With r2SCAN meta-GGA, we obtain for P in the fcc-Cu Σ9(111)/(-1-15)[1-10] asymmetric tilt GB (substituting on the most open Cu site, one solute atom per 1.00 nm²) (remark: this method missed its lab check) an E_seg vs. substitutional solute in bulk Cu (E_seg < 0: segregation favored) of -0.04 eV.